Calculated properties

* GaAl4As2Sb3 (space group I-4m2): r2SCAN meta-GGA enthalpy of formation -0.34 eV per atom
* TiCr2S6 (space group C2/m, no. 12): rVV10 magnetic moment per atom 0.48 μ_B/atom
* wurtz-stannite Cu2CdSiS4, under an applied pressure of 7.5 GPa: GLLB-SC theoretical band gap E_g 2.97 eV [experimental value: Cu2CdSiS4 (wurtz-stannite, Pmn21) at ambient pressure: band gap 2.45 eV (300 K, indirect)]
* Cu2ScAlO4 (space group R-3m, no. 166): LDA+U theoretical direct band gap 2.467 eV